DFT results

We ran r2SCAN on monoclinic Ge2SbTe2Se (space group Pm, monoclinic) (remark: doubtful: it includes the strain energy of another functional's geometry) and found that its formation energy is -0.03 eV per atom.
When tetragonal tantalum gold antimonide (Ta6AuSb) (space group P-4m2, tetragonal) is calculated with SevenNet-l3i5 (machine-learned potential), the formation energy is -0.08 eV per atom.
We ran HSE06 on the (110) surface of Ag2CdSiSe2Te2 (space group Fmm2) (15.1 Å film) and found that its surface energy is 0.29 J/m².
When the (1 1 0) face of cubic cesium potassium iridium hydride (Cs2KIrH6) (space group Fm-3m, cubic) (film 6.2 angstroms in thickness) is calculated with r2SCAN, the electron affinity is 0.97 eV.
We ran mBEEF on a neutral Ca-on-Y antisite in CaYAgS3 (space group P21/m) (24-atom cell, from the pure elements) (remark: doubtful: it includes the strain energy of another functional's geometry) and found that its formation energy is 1.93 eV.
When an isolated sheet of niobium molybdenum sulfide (NbMo3S8) is calculated with r2SCAN, the density of states within about 0.4 eV of the Fermi level is 0.304 states/eV per atom.
We ran r2SCAN on tetragonal BaPbCa2SbBiS (space group I4mm, tetragonal) and found that its hole mass (harmonic mean over directions) is 0.315 m_e.
We ran HSE06 on a sheet of CoS2O6F2 (space group P-3) (2 layers) and found that its magnetic moment is 0.27 μB per atom.
When a neutral Y vacancy defect in tetragonal yttrium ruthenium iridium silicide (YRuIrSi2) (space group I-4m2, tetragonal) (25-site supercell) is calculated with rev-vdW-DF2, the density of states within about 0.4 eV of the Fermi level is 0.407 states/eV per atom.
We ran PBEsol on the (1 0 0) face of tetragonal intermetallic CrFe2Rh (space group I4/mmm, tetragonal) (film 7.2 angstroms in thickness) (remark: doubtful) and found that its magnetic moment is 0.62 μB per atom.
When the (11-20) face of hexagonal FeCN2 (iron carbodiimide) (space group P63/mmc, hexagonal) (film 6.1 angstroms in thickness) is calculated with PBEsol (remark: not the ground state), the work function is 4.59 eV.
We ran HSE06+D3 on an isolated sheet of monoclinic zirconium tin sulfide (ZrSnS4) (space group Cm, monoclinic) (2-layer-thick film) and found that its ionization energy is 7.25 eV.
We ran PET-OMat-S (machine-learned potential) on cubic vanadium telluride (V3Te) (space group Pm-3n, cubic) and found that its formation energy is -0.13 eV per atom.
We ran r2SCAN on the (11-20) face of rhombohedral titanium zirconium molybdenum carbide (Ti2ZrMoC4) (space group R3m, rhombohedral) (film 7.8 angstroms in thickness) and found that its mean distance to the nearest neighbour is 2.074 Å, its distance between the film's outermost nuclei is 6.444 Å and its shortest distance between two atoms is 1.917 Å.
When the (1 0 0) face of orthorhombic HCdOF (space group Pmn21, orthorhombic) (film 12.1 angstroms in thickness) is calculated with PBEsol, the electron affinity is 4.35 eV.
We ran HSE06 on the (1 0 0) face of tetragonal intermetallic EuGa2Al2 (space group I4/mmm, tetragonal) (film 8.4 angstroms in thickness) and found that its computed band gap is 0.00 eV.